First-principles data

Formula  Symmetry  Functional  Result
rhombohedral SnClF3  #148  HSE06 hybrid DFT  computed bandgap 3.78 eV
SrMgCo2Ge2  P-3m1  r2SCAN meta-GGA  ⟨V_Bader⟩(Sr) 19.9 Å^3; ⟨V_Bader⟩(Mg) 5.2 Å^3; ⟨V_Bader⟩(Co) 17.4 Å^3; ⟨V_Bader⟩(Ge) 25.2 Å^3
cubic ZrFe4Ni  #216  r2SCAN meta-GGA  ε2 at 0.5 eV excluding the intraband (Drude) term 57; ε2 at 0.75 eV excluding the intraband (Drude) term 49; ε2 at 1 eV excluding the intraband (Drude) term 55; ε2 at 1.25 eV excluding the intraband (Drude) term 40; ε2 at 1.5 eV excluding the intraband (Drude) term 41; ε2 at 2 eV excluding the intraband (Drude) term 28
C12H28B10Si2  C2/m  r2SCAN+rVV10  Vzz(Si) 3.82 ×10²¹ V/m²; EFG asymmetry parameter η at the Si site 0.00
orthorhombic Rb3ScBi2  #72  r2SCAN shifted to the HSE06 gap+SOC  computed optical absorption onset relative to Eg 0.54 eV; absorption threshold for vertical transitions at α = 10 μm⁻¹ 1.59 eV; absorption coefficient at 589 nm from direct transitions 21 per μm; maximum theoretical PV efficiency for a 0.5-micrometer-thick absorber (direct absorption only) 15.8 %
Cu2MgS2  P-3m1  r2SCAN meta-GGA  average Bader charge of Cu 0.47 e; average Bader charge of Mg 1.71 e; average Bader charge of S -1.32 e
cubic Cu6FeSnS8  #216  r2SCAN meta-GGA  ΔHf -0.41 eV atom⁻¹
monoclinic Li2Cu2TeO6  #12  r2SCAN meta-GGA  average electron effective mass 20.00 m_0